Relaxed structures from a DFT study of an extra C atom in amorphous W36Si14N50

They can include metastable forms, forms that only their symmetry keeps from distorting, and reference structures, such as a clean host or a free molecule. Many lattices were held, and may come from another functional. Learned potentials proposed many of the starting structures, and made any amorphous part.

A cell of the glass after its guest was taken out (56 N, 16 Si and 40 W atoms), relaxed in r2SCAN:
112
Lattice="11.0828 0.0322 0.0077 0.0315 11.0505 0.2128 0.0073 0.2096 10.8461" pbc="T T T"
N 4.248 3.987 0.315
Si 1.747 0.379 0.393
N 9.16 6.523 0.449
Si 4.744 0.483 0.594
Si 1.603 5.85 0.603
W 4.067 6.056 0.772
N 9.937 1.868 0.872
Si 7.537 6.538 0.943
Si 7.287 9.546 0.86
N 3.294 10.703 0.932
N 7.138 1.746 0.988
N 1.99 1.975 1.016
W 8.469 3.372 0.99
N 5.744 10.209 1.216
N 8.696 10.391 1.39
W 5.901 3.418 1.479
W 0.547 3.231 1.614
N 10.481 8.292 1.628
N 0.531 10.716 1.643
N 10.035 4.43 1.681
W 4.065 9.064 1.741
N 7.385 8.075 1.84
N 4.72 1.679 1.867
W 3.153 3.232 1.932
N 7.416 5.047 1.919
N 2.852 7.433 1.895
W 10.575 6.291 2.271
W 8.281 1.055 2.485
W 1.241 8.676 2.473
Si 4.84 5.087 2.906
W 9.291 9.016 2.948
Si 0.213 0.308 3.038
N 0.334 2.015 3.225
Si 5.61 1.009 3.262
Si 8.305 5.707 3.313
W 2.317 6.015 3.305
N 6.667 2.391 3.406
N 6.952 10.858 3.509
N 4.692 8.642 3.642
N 9.735 10.839 3.714
N 3.141 2.662 3.792
W 6.941 8.774 3.897
N 0.542 5.327 3.963
N 1.371 10.264 3.984
W 1.305 3.384 4.158
N 7.195 6.689 4.297
N 1.93 7.916 4.261
N 4.51 0.236 4.376
N 8.558 4.484 4.506
W 5.013 6.826 4.461
W 3.085 9.504 4.67
W 8.18 2.587 4.767
N 3.288 5.649 5.053
W 0.09 8.873 5.094
W 3.517 1.783 5.423
W 8.335 10.615 5.362
W 10.283 5.24 5.462
W 8.845 7.7 5.509
N 6.91 1.002 5.816
N 9.401 1.448 5.769
N 10.703 7.179 5.829
N 6.46 9.516 5.93
W 7.145 5.247 5.976
Si 5.569 10.997 6.021
Si 1.254 1.727 6.234
W 6.024 2.967 6.232
N 5.767 6.699 6.369
N 3.505 8.989 6.409
N 4.06 3.297 6.624
W 4.239 5.334 6.654
N 0.55 4.562 6.754
W 10.314 2.905 6.931
N 0.877 9.617 6.924
W 10.653 11.065 6.919
N 4.427 0.481 6.999
Si 6.418 8.184 7.051
W 2.536 10.838 7.313
N 8.677 10.606 7.5
W 8.115 1.522 7.584
N 8.1 8.017 7.579
W 9.134 6.078 7.82
Si 3.647 8.174 7.927
N 6.297 2.538 8.015
N 7.383 5.322 8.025
N 3.421 6.466 8.059
N 5.324 8.412 8.328
W 4.084 1.981 8.385
W 0.977 4.107 8.583
N 9.881 4.26 8.61
Si 8.47 9.356 8.744
W 1.031 1.363 8.836
N 2.73 9.244 8.926
N 2.569 2.975 8.984
N 10.468 6.815 9.014
W 0.764 9.891 9.121
W 3.575 4.81 9.3
Si 6.226 5.187 9.357
N 8.509 0.925 9.59
W 9.762 2.553 9.653
N 9.898 9.43 9.706
N 5.055 1.371 9.922
W 6.96 2.132 9.867
Si 5.882 8.202 9.897
N 7.236 9.27 10.016
W 10.203 5.252 10.431
N 6.876 4.033 10.5
N 6.385 6.611 10.451
N 1.051 4.678 10.564
W 10.908 7.874 10.686
W 2.43 8.396 10.724
N 4.503 8.205 10.941
W 10.232 11.181 10.869

A cell of the glass after its guest was taken out (56 N, 16 Si and 40 W atoms), relaxed in r2SCAN:
112
Lattice="11.0828 0.0322 0.0077 0.0315 11.0505 0.2128 0.0073 0.2096 10.8461" pbc="T T T"
Si 1.723 0.419 0.433
N 4.234 3.993 0.354
N 9.22 6.462 0.375
Si 1.677 5.897 0.545
Si 4.738 0.513 0.638
W 4.099 6.065 0.835
N 9.927 1.862 0.878
W 8.483 3.367 0.914
Si 7.6 6.532 0.89
Si 7.283 9.559 0.867
N 7.134 1.771 0.979
N 1.895 2.063 1.048
N 3.276 10.768 1.027
N 5.734 10.223 1.242
N 8.687 10.403 1.401
W 5.909 3.451 1.486
N 10.124 4.405 1.465
N 10.477 8.267 1.637
N 0.516 10.73 1.677
N 7.427 8.063 1.809
W 4.047 9.095 1.779
N 4.71 1.726 1.897
W 0.511 3.135 1.865
N 7.468 5.051 1.879
N 2.853 7.437 1.932
W 3.125 3.301 1.998
W 10.609 6.234 2.183
W 8.297 1.106 2.464
W 1.226 8.671 2.497
W 9.276 9.008 2.942
Si 4.819 5.064 2.972
Si 0.188 0.282 3.088
Si 5.615 1.03 3.276
Si 8.28 5.731 3.305
W 2.3 6 3.346
N 0.335 1.966 3.406
N 6.675 2.416 3.399
N 6.958 10.876 3.515
N 4.681 8.654 3.663
N 9.699 10.828 3.708
N 3.097 2.672 3.852
N 0.505 5.315 3.924
W 6.926 8.78 3.876
N 1.336 10.235 4.024
N 7.153 6.706 4.285
N 1.904 7.905 4.289
N 4.513 0.238 4.385
W 1.313 3.36 4.435
N 8.471 4.484 4.487
W 4.962 6.831 4.491
W 3.067 9.497 4.696
W 8.168 2.567 4.784
N 3.25 5.65 5.103
W 0.061 8.852 5.136
W 8.318 10.624 5.346
W 10.206 5.222 5.368
W 3.526 1.76 5.459
W 8.806 7.705 5.507
N 9.383 1.363 5.736
N 6.901 1.016 5.812
N 10.648 7.13 5.848
N 6.456 9.508 5.926
W 7.088 5.26 5.97
Si 5.572 10.99 6.024
W 5.988 2.969 6.237
Si 1.282 1.685 6.354
N 0.701 4.335 6.382
N 5.719 6.707 6.39
N 3.498 8.966 6.432
N 4.04 3.29 6.644
W 4.189 5.328 6.71
W 10.286 2.85 6.821
W 10.645 11.011 6.938
N 4.446 0.449 7.025
N 0.882 9.579 6.962
Si 6.399 8.185 7.068
W 2.555 10.802 7.333
N 8.668 10.595 7.511
W 8.098 1.509 7.581
N 8.077 8.01 7.591
W 9.171 6.063 7.787
N 6.28 2.529 8.011
N 7.389 5.31 7.989
Si 3.642 8.167 7.957
N 3.39 6.477 8.107
N 5.315 8.426 8.349
W 4.103 1.959 8.401
W 1.029 4.055 8.358
N 9.975 4.267 8.438
Si 8.46 9.346 8.753
W 1.049 1.343 8.91
N 2.576 2.934 8.999
N 10.458 6.885 8.956
N 2.737 9.254 8.958
W 0.76 9.879 9.133
W 3.509 4.797 9.344
Si 6.212 5.206 9.337
N 8.529 0.961 9.583
W 9.774 2.604 9.59
N 9.885 9.443 9.725
W 6.956 2.14 9.859
Si 5.88 8.215 9.916
N 5.053 1.368 9.951
N 7.224 9.298 10.022
N 1.363 4.976 10.105
W 10.457 5.271 10.284
N 6.411 6.627 10.434
N 6.871 4.046 10.478
W 10.913 7.897 10.682
W 2.452 8.42 10.754
W 10.22 11.212 10.864
N 4.517 8.221 10.985

A cell of the glass with one added C atom (1 C, 56 N, 16 Si and 40 W atoms), relaxed in r2SCAN:
113
Lattice="11.0828 0.0322 0.0077 0.0315 11.0505 0.2128 0.0073 0.2096 10.8461" pbc="T T T"
N 4.525 7.95 0.192
Si 1.672 0.313 0.414
N 4.111 4.034 0.414
N 9.227 6.501 0.407
Si 4.647 0.413 0.536
Si 1.594 5.976 0.556
N 3.216 10.55 0.797
N 9.913 1.841 0.886
Si 7.603 6.539 0.905
Si 7.272 9.545 0.858
N 7.116 1.738 0.971
N 1.865 1.964 1
W 8.464 3.353 0.963
W 3.955 6.081 0.959
N 5.706 10.19 1.242
W 5.877 3.367 1.448
N 8.665 10.386 1.396
N 10.108 4.412 1.539
N 10.458 8.279 1.636
N 0.477 10.709 1.712
N 4.637 1.611 1.815
W 0.461 3.078 1.81
N 7.405 8.058 1.817
N 7.428 5.047 1.873
W 4.187 9.015 1.926
W 3.06 3.208 1.978
N 2.802 7.482 2.001
W 10.567 6.282 2.254
W 8.25 1.065 2.469
W 1.178 8.688 2.545
Si 4.817 4.953 2.996
W 9.264 8.981 2.966
Si 0.141 0.267 3.117
Si 5.564 0.964 3.205
Si 8.265 5.687 3.296
W 2.272 5.979 3.349
N 0.289 1.953 3.393
N 6.616 2.352 3.355
N 6.917 10.824 3.503
N 9.65 10.819 3.715
N 3.089 2.626 3.825
N 4.667 8.557 3.771
N 0.487 5.309 3.923
W 6.896 8.737 3.899
N 1.29 10.225 4.059
N 7.156 6.653 4.295
N 1.872 7.899 4.341
N 4.485 0.2 4.351
W 1.3 3.334 4.394
N 8.479 4.437 4.473
W 4.978 6.7 4.54
W 3.037 9.496 4.714
W 8.112 2.536 4.764
N 3.223 5.573 5.031
W 0.056 8.819 5.194
W 8.283 10.593 5.348
W 3.499 1.716 5.431
W 10.211 5.198 5.354
W 8.78 7.684 5.474
N 9.351 1.378 5.738
N 6.867 0.989 5.806
N 10.591 7.086 5.947
N 6.425 9.474 5.942
W 7.12 5.212 5.985
Si 5.547 10.955 5.994
Si 1.23 1.591 6.224
W 5.965 2.955 6.239
N 0.7 4.31 6.353
N 5.738 6.646 6.426
N 3.486 8.997 6.448
N 4.019 3.26 6.658
W 4.143 5.348 6.736
W 10.302 2.815 6.851
W 10.61 10.978 6.923
N 4.402 0.406 6.978
N 0.838 9.531 7.007
Si 6.379 8.148 7.087
W 2.522 10.766 7.35
N 8.627 10.59 7.505
W 8.094 1.503 7.565
N 8.072 7.996 7.593
W 9.32 6.123 7.76
N 7.555 5.301 7.94
N 3.133 6.523 7.937
N 6.273 2.486 8.003
Si 3.572 8.165 7.961
W 4.065 1.883 8.328
W 1.016 4.173 8.337
N 5.264 8.352 8.364
N 9.978 4.304 8.498
N 5.002 4.92 8.7
Si 8.434 9.347 8.75
W 1.021 1.463 8.775
C 2.533 2.961 8.949
N 10.546 6.927 8.976
N 2.723 9.284 8.982
W 0.739 9.966 9.202
Si 6.537 5.248 9.33
W 3.315 4.884 9.476
N 8.515 0.967 9.579
W 9.784 2.618 9.606
N 9.869 9.466 9.712
N 5.048 1.335 9.904
W 6.936 2.127 9.858
Si 5.87 8.181 9.922
N 7.185 9.321 10.01
N 1.232 4.949 10.208
W 10.34 5.281 10.367
N 6.556 6.649 10.358
N 6.897 4.035 10.493
W 10.925 7.935 10.678
W 2.497 8.633 10.872
W 10.175 11.223 10.891

A cell of the glass after its guest was taken out (56 N, 16 Si and 40 W atoms), relaxed in r2SCAN:
112
Lattice="11.0828 0.0322 0.0077 0.0315 11.0505 0.2128 0.0073 0.2096 10.8461" pbc="T T T"
N 4.541 7.934 0.19
Si 1.677 0.344 0.398
N 4.098 4.074 0.389
N 9.256 6.47 0.412
Si 4.604 0.435 0.468
Si 1.591 5.917 0.481
Si 7.269 9.552 0.841
N 3.195 10.517 0.791
N 9.892 1.835 0.9
W 8.458 3.351 0.945
Si 7.622 6.54 0.89
N 7.082 1.749 0.979
N 1.882 1.976 1.024
W 3.935 6.098 0.978
N 5.695 10.216 1.174
W 5.846 3.383 1.446
N 8.656 10.387 1.4
N 10.08 4.391 1.55
N 10.451 8.253 1.652
N 0.478 10.712 1.702
N 4.614 1.602 1.806
W 0.469 3.096 1.817
N 7.4 8.062 1.803
N 7.432 5.048 1.86
W 4.219 9.023 1.923
W 3.074 3.21 1.979
N 2.798 7.516 1.998
W 10.592 6.241 2.227
W 8.204 1.054 2.48
W 1.172 8.691 2.543
Si 4.816 4.96 3.003
W 9.254 9.002 2.961
Si 0.128 0.282 3.107
Si 5.528 0.964 3.219
Si 8.263 5.691 3.292
N 0.301 1.963 3.399
N 6.571 2.356 3.38
W 2.284 5.989 3.354
N 6.883 10.82 3.494
N 9.633 10.837 3.703
N 4.677 8.556 3.763
N 3.118 2.655 3.85
N 0.496 5.293 3.913
W 6.882 8.74 3.92
N 1.265 10.233 4.063
N 7.161 6.659 4.297
N 1.871 7.914 4.335
N 4.472 0.206 4.397
W 1.315 3.34 4.396
N 8.472 4.439 4.464
W 4.966 6.694 4.552
W 3.02 9.541 4.699
W 8.111 2.535 4.75
N 3.207 5.59 5.066
W 0.046 8.804 5.188
W 10.223 5.172 5.35
W 8.278 10.599 5.365
W 3.513 1.761 5.471
W 8.792 7.681 5.491
N 9.368 1.384 5.705
N 6.864 1 5.825
N 10.605 7.059 5.93
W 7.119 5.22 5.979
N 6.424 9.503 5.965
Si 5.521 10.987 6.068
W 5.955 2.944 6.3
N 0.751 4.29 6.342
Si 1.336 1.721 6.415
N 5.744 6.649 6.438
N 3.51 8.982 6.433
W 10.285 2.851 6.819
N 3.989 3.249 6.771
W 4.14 5.332 6.767
W 10.627 11.062 6.882
N 4.352 0.476 7.033
N 0.771 9.511 6.975
Si 6.401 8.155 7.082
W 2.484 10.656 7.28
N 8.673 10.593 7.509
W 8.132 1.517 7.594
N 8.093 7.991 7.591
W 9.343 6.082 7.75
N 7.59 5.276 7.935
N 6.411 2.577 8.013
N 3.181 6.56 7.99
Si 3.626 8.186 7.953
W 1.2 3.948 8.299
W 3.567 1.889 8.364
N 5.3 8.375 8.365
N 10.181 4.255 8.467
N 5.032 4.907 8.694
Si 8.458 9.34 8.746
W 1.036 1.347 8.889
N 10.531 6.917 8.985
N 2.742 9.277 8.971
W 0.739 9.888 9.138
Si 6.557 5.229 9.321
W 3.328 5.001 9.439
N 8.475 0.969 9.601
W 9.775 2.593 9.628
N 9.88 9.468 9.724
N 4.856 1.454 9.831
W 6.853 2.09 9.846
Si 5.894 8.168 9.918
N 7.204 9.315 10.002
N 1.297 4.876 10.083
W 10.362 5.255 10.336
N 6.599 6.641 10.334
N 6.895 3.999 10.476
W 10.932 7.904 10.685
W 2.503 8.65 10.863
W 10.17 11.222 10.889

A cell of the glass with one added C atom (1 C, 56 N, 16 Si and 40 W atoms), relaxed in r2SCAN:
113
Lattice="11.0828 0.0322 0.0077 0.0315 11.0505 0.2128 0.0073 0.2096 10.8461" pbc="T T T"
N 4.521 7.908 0.162
N 9.242 6.518 0.293
N 4.111 3.978 0.417
Si 1.681 0.407 0.476
Si 1.543 5.842 0.532
Si 4.712 0.51 0.615
Si 7.253 9.584 0.817
N 9.926 1.856 0.907
W 8.483 3.375 0.945
W 3.901 5.999 0.884
Si 7.631 6.573 0.855
N 7.143 1.779 0.997
N 3.248 10.76 0.982
N 1.854 2.038 1.075
N 5.699 10.21 1.221
N 8.666 10.417 1.373
W 5.898 3.422 1.466
N 10.115 4.442 1.514
N 10.457 8.285 1.624
W 4.029 9.075 1.738
N 0.481 10.723 1.703
N 7.456 5.091 1.843
N 7.421 8.092 1.767
N 4.693 1.709 1.883
W 0.447 3.112 1.88
N 2.791 7.46 1.941
W 3.064 3.264 2.04
W 10.562 6.293 2.248
W 8.308 1.103 2.479
W 1.199 8.685 2.496
W 9.232 9.008 2.915
Si 4.835 5.036 2.968
Si 0.173 0.305 3.107
Si 5.605 1.03 3.259
Si 8.236 5.744 3.285
W 2.303 6.007 3.34
N 6.686 2.403 3.379
N 0.29 1.98 3.454
N 6.936 10.886 3.491
N 4.636 8.626 3.635
N 9.705 10.786 3.752
N 3.095 2.657 3.872
N 0.484 5.366 3.893
W 6.891 8.805 3.852
N 1.335 10.264 4.022
N 7.099 6.7 4.267
N 1.867 7.931 4.3
N 4.521 0.237 4.384
W 1.32 3.398 4.441
N 8.441 4.497 4.469
W 4.93 6.805 4.484
W 3.049 9.515 4.692
W 8.123 2.606 4.825
N 3.229 5.598 5.053
W 11.089 8.977 5.118
W 10.177 5.294 5.28
W 8.283 10.585 5.318
W 8.72 7.7 5.432
W 3.524 1.735 5.469
N 6.902 0.991 5.82
N 9.402 1.553 5.851
N 10.547 7.226 5.889
N 6.408 9.469 5.933
W 7.082 5.239 5.994
Si 5.57 10.968 6.021
W 5.978 2.971 6.24
Si 1.278 1.709 6.33
N 0.751 4.513 6.294
N 5.679 6.67 6.384
N 3.431 8.995 6.428
N 4 3.253 6.742
W 4.133 5.307 6.728
W 10.436 3.002 6.933
W 10.609 11.093 6.917
N 4.429 0.375 7.028
N 0.795 9.587 6.998
Si 6.343 8.144 7.082
W 2.513 10.804 7.324
N 8.637 10.613 7.479
W 8.103 1.529 7.566
N 8.054 8 7.575
W 9.341 6.093 7.689
N 7.544 5.312 7.92
Si 3.484 8.143 7.943
N 6.266 2.486 8.018
C 2.782 6.45 7.957
W 1.036 5.299 8.084
W 4.132 1.873 8.347
N 5.197 8.303 8.341
N 10.049 4.305 8.524
N 4.957 4.99 8.717
Si 8.439 9.353 8.716
W 1.096 1.487 8.848
N 10.847 6.818 8.823
N 2.724 9.354 8.989
W 0.735 9.983 9.138
N 2.645 2.701 9.165
Si 6.533 5.266 9.319
W 3.241 4.733 9.435
N 8.524 0.949 9.575
W 9.762 2.592 9.599
N 9.891 9.406 9.666
N 5.105 1.343 9.941
W 6.964 2.142 9.871
Si 5.86 8.188 9.887
N 7.169 9.349 9.962
N 1.198 4.771 10.185
W 10.328 5.268 10.293
N 6.587 6.679 10.312
N 6.898 4.057 10.483
W 10.945 7.937 10.692
W 2.453 8.371 10.707
W 10.199 11.228 10.857

A cell of the glass after its guest was taken out (56 N, 16 Si and 40 W atoms), relaxed in r2SCAN:
112
Lattice="11.0828 0.0322 0.0077 0.0315 11.0505 0.2128 0.0073 0.2096 10.8461" pbc="T T T"
N 9.246 6.538 0.298
N 4.131 3.915 0.437
Si 1.689 0.418 0.467
Si 4.719 0.508 0.614
Si 1.51 5.782 0.562
Si 7.269 9.592 0.822
N 9.914 1.862 0.888
W 8.471 3.399 0.94
W 3.887 5.943 0.853
Si 7.638 6.592 0.863
N 7.124 1.793 0.99
N 3.253 10.749 0.958
N 1.878 2.021 1.122
N 5.704 10.204 1.208
N 8.676 10.432 1.366
W 5.893 3.445 1.485
N 10.081 4.445 1.536
N 10.48 8.261 1.676
W 4.021 9.06 1.685
N 0.489 10.708 1.683
N 7.448 5.107 1.847
N 7.436 8.105 1.778
N 4.694 1.701 1.889
W 0.464 3.146 1.857
N 2.809 7.438 1.92
W 3.083 3.252 2.06
W 10.568 6.278 2.303
W 8.296 1.133 2.475
W 1.228 8.677 2.487
W 9.242 9.05 2.933
Si 4.814 5.065 2.982
Si 0.166 0.312 3.084
Si 5.602 1.046 3.267
Si 8.234 5.756 3.294
N 0.293 1.994 3.417
N 6.673 2.422 3.383
W 2.317 6.026 3.373
N 6.937 10.904 3.496
N 4.676 8.641 3.584
N 9.675 10.866 3.709
W 6.915 8.828 3.847
N 3.109 2.683 3.911
N 0.495 5.361 3.922
N 1.324 10.273 4.014
N 7.11 6.742 4.276
N 1.904 7.951 4.282
N 4.522 0.277 4.401
W 1.311 3.385 4.439
N 8.396 4.509 4.489
W 4.914 6.849 4.485
W 3.078 9.59 4.615
W 8.099 2.612 4.826
W 0.056 8.87 5.108
N 3.182 5.731 5.175
W 10.169 5.262 5.288
W 8.305 10.653 5.334
W 8.781 7.725 5.44
W 3.536 1.794 5.522
N 6.878 1.054 5.829
N 9.373 1.51 5.826
N 10.591 7.153 5.881
N 6.46 9.524 5.915
W 7.057 5.303 5.976
Si 5.569 11.002 6.033
Si 1.287 1.68 6.328
W 5.919 3.046 6.291
N 0.762 4.458 6.277
N 3.512 9.071 6.343
N 5.689 6.749 6.386
N 3.976 3.334 6.814
W 4.075 5.521 6.837
W 10.428 2.946 6.907
N 0.814 9.559 6.944
W 10.619 11.074 6.9
N 4.42 0.403 7.04
Si 6.416 8.206 7.068
W 2.53 10.762 7.281
N 8.649 10.63 7.497
W 8.095 1.541 7.574
N 8.11 8.018 7.565
W 9.299 6.077 7.704
Si 3.649 8.018 7.735
N 7.496 5.329 7.937
N 6.267 2.533 8.029
W 0.943 5.117 8.108
N 5.286 8.413 8.319
W 4.062 1.896 8.382
N 10.124 4.256 8.513
Si 8.458 9.363 8.726
N 4.835 5.188 8.788
N 10.88 6.731 8.79
W 1.076 1.313 8.869
N 2.708 9.062 8.857
W 0.762 9.821 9.052
N 2.532 2.624 9.22
Si 6.465 5.312 9.333
W 3.151 4.57 9.465
N 8.502 0.938 9.585
W 9.748 2.548 9.609
N 9.911 9.369 9.658
N 5.093 1.355 9.938
W 6.948 2.151 9.875
Si 5.884 8.216 9.876
N 7.199 9.364 9.974
N 1.133 4.661 10.273
W 10.296 5.272 10.299
N 6.617 6.713 10.314
N 6.858 4.066 10.468
W 2.458 8.256 10.646
W 10.944 7.922 10.732
W 10.211 11.194 10.839
N 4.539 8.086 10.98

A cell of the glass after its guest was taken out (56 N, 16 Si and 40 W atoms), relaxed in r2SCAN:
112
Lattice="11.0828 0.0322 0.0077 0.0315 11.0505 0.2128 0.0073 0.2096 10.8461" pbc="T T T"
N 9.273 6.509 0.434
Si 1.707 0.437 0.451
N 4.205 3.913 0.459
Si 1.548 5.811 0.548
Si 4.719 0.525 0.641
Si 7.267 9.605 0.827
N 9.933 1.875 0.864
W 8.489 3.412 0.91
Si 7.636 6.597 0.87
N 7.131 1.803 0.975
W 3.91 5.96 0.952
N 3.257 10.764 1.002
N 1.878 2.058 1.079
N 5.707 10.22 1.214
N 8.67 10.448 1.378
W 5.927 3.456 1.508
N 10.11 4.433 1.502
N 10.477 8.297 1.664
W 4.023 9.077 1.69
N 0.502 10.722 1.672
N 7.455 5.117 1.848
N 7.432 8.111 1.776
N 4.701 1.716 1.902
W 0.455 3.124 1.866
N 2.805 7.458 1.934
W 3.083 3.273 2.066
W 10.594 6.27 2.228
W 8.285 1.141 2.462
W 1.226 8.678 2.487
W 9.246 9.054 2.935
Si 0.165 0.294 3.081
Si 4.812 5.011 3.061
Si 5.598 1.054 3.275
Si 8.239 5.767 3.293
N 0.288 1.969 3.419
N 6.665 2.434 3.379
W 2.312 6.015 3.38
N 6.936 10.908 3.502
N 4.671 8.665 3.593
N 9.666 10.872 3.694
W 6.908 8.828 3.841
N 3.076 2.662 3.907
N 0.497 5.345 3.921
N 1.322 10.258 4.012
N 7.109 6.756 4.263
N 1.903 7.94 4.283
N 4.511 0.28 4.401
W 1.282 3.36 4.436
N 8.392 4.517 4.475
W 4.912 6.853 4.484
W 3.084 9.565 4.623
W 8.12 2.599 4.801
W 0.064 8.857 5.113
N 3.168 5.718 5.179
W 10.173 5.242 5.291
W 8.305 10.669 5.343
W 3.512 1.779 5.518
W 8.79 7.752 5.466
N 9.362 1.401 5.736
N 6.865 1.072 5.812
W 7.037 5.316 5.935
N 10.598 7.123 5.867
N 6.46 9.538 5.906
Si 5.564 11.009 6.023
W 5.915 3.031 6.274
N 0.675 4.361 6.29
N 3.525 9.079 6.346
Si 1.266 1.711 6.392
N 5.687 6.768 6.378
W 10.272 2.89 6.809
N 3.987 3.333 6.787
W 4.103 5.486 6.808
N 0.871 9.586 6.931
W 10.625 11.027 6.902
N 4.441 0.416 7.047
Si 6.405 8.223 7.061
W 2.55 10.803 7.34
N 8.652 10.636 7.504
W 8.08 1.551 7.574
N 8.09 8.046 7.564
W 9.252 6.143 7.696
Si 3.661 7.995 7.724
N 7.502 5.324 7.907
N 6.254 2.553 8.023
W 1.123 4.067 8.219
N 5.285 8.416 8.32
W 4.081 1.896 8.394
N 10.09 4.287 8.453
Si 8.449 9.387 8.743
N 4.881 5.243 8.765
N 2.709 9.013 8.841
W 1.022 1.282 8.951
N 2.51 2.815 9.032
N 10.45 6.914 8.952
W 0.767 9.74 9.036
Si 6.503 5.33 9.326
N 8.52 0.994 9.589
W 9.784 2.6 9.562
W 3.288 4.665 9.59
N 9.882 9.462 9.717
W 6.944 2.169 9.866
Si 5.889 8.225 9.878
N 5.056 1.392 9.964
N 7.186 9.394 9.976
N 1.2 4.81 10.157
W 10.325 5.298 10.283
N 6.678 6.741 10.284
N 6.87 4.084 10.46
W 10.926 7.913 10.711
W 2.471 8.264 10.655
W 10.225 11.213 10.841
N 4.559 8.084 10.999

A cell of the glass after its guest was taken out (56 N, 16 Si and 40 W atoms), relaxed in r2SCAN:
112
Lattice="11.0828 0.0322 0.0077 0.0315 11.0505 0.2128 0.0073 0.2096 10.8461" pbc="T T T"
N 4.229 3.904 0.324
Si 1.734 0.323 0.441
N 9.276 6.402 0.425
Si 1.554 5.536 0.541
Si 4.763 0.445 0.625
W 3.921 5.936 0.731
Si 7.632 6.501 0.878
Si 7.302 9.512 0.855
N 7.147 1.721 1.012
N 9.883 1.787 0.968
N 1.908 1.956 1.011
W 8.465 3.352 1.017
N 3.299 10.699 1.004
N 5.749 10.149 1.227
N 8.707 10.353 1.414
W 5.886 3.386 1.476
N 10.494 8.219 1.63
W 0.492 3.17 1.662
W 4.051 9.013 1.707
N 0.511 10.674 1.665
N 9.974 4.358 1.755
N 7.46 8.028 1.811
N 4.729 1.657 1.878
W 3.099 3.228 1.927
N 7.415 5.048 1.893
N 2.823 7.398 1.883
W 10.587 6.203 2.279
W 8.329 1.049 2.485
W 1.248 8.644 2.467
Si 4.829 5.077 2.881
W 9.282 8.948 2.93
Si 0.214 0.307 3.046
Si 5.646 0.979 3.258
N 0.277 1.998 3.326
Si 8.25 5.707 3.314
W 2.317 6.013 3.326
N 6.707 2.356 3.415
N 6.981 10.831 3.515
N 4.69 8.615 3.616
N 3.131 2.619 3.783
N 9.784 10.736 3.778
W 6.961 8.745 3.918
N 0.543 5.27 4.003
N 1.408 10.287 3.963
W 1.341 3.357 4.182
N 7.13 6.656 4.312
N 1.949 7.94 4.257
N 4.548 0.221 4.382
N 8.507 4.476 4.499
W 4.947 6.804 4.457
W 3.105 9.538 4.659
W 8.156 2.606 4.84
W 0.049 8.997 5.026
N 3.235 5.608 5.08
W 8.326 10.56 5.328
W 3.527 1.754 5.426
W 10.177 5.328 5.386
W 8.81 7.651 5.534
N 10.723 7.306 5.698
N 6.947 0.962 5.844
N 9.443 1.633 5.908
N 6.446 9.475 5.949
W 7.043 5.241 6.026
Si 5.589 10.97 6.037
W 6.007 2.929 6.239
Si 1.27 1.872 6.34
N 5.659 6.694 6.378
N 3.491 9.081 6.416
N 4.024 3.263 6.633
W 4.154 5.266 6.684
N 0.329 4.915 6.948
W 10.661 11.182 6.95
N 4.438 0.468 6.996
N 0.837 9.674 6.959
W 10.375 3.082 7.091
Si 6.403 8.142 7.066
W 2.52 10.898 7.313
N 8.7 10.59 7.485
W 8.121 1.492 7.606
N 8.098 7.961 7.578
W 9.179 5.819 7.832
N 3.124 6.618 7.903
Si 3.645 8.276 7.923
N 6.303 2.503 8.035
N 7.309 5.291 7.996
W 1.189 6.059 8.142
N 5.311 8.368 8.349
W 4.13 1.948 8.414
N 9.738 4.175 8.749
Si 8.499 9.313 8.725
W 1.132 1.492 8.889
N 10.552 6.817 8.924
N 2.761 9.321 8.979
W 0.776 9.964 9.134
N 2.629 2.777 9.203
W 3.45 4.646 9.287
Si 6.184 5.19 9.374
N 8.508 0.881 9.608
N 1.35 4.987 9.643
W 9.804 2.497 9.747
N 9.945 9.377 9.686
N 5.103 1.271 9.931
W 6.952 2.093 9.883
Si 5.918 8.164 9.909
N 7.252 9.277 10.001
N 6.556 6.625 10.36
N 6.855 3.999 10.497
W 10.446 5.141 10.48
W 10.954 7.827 10.701
W 2.434 8.265 10.655
W 10.213 11.139 10.879
N 4.531 8.106 10.964
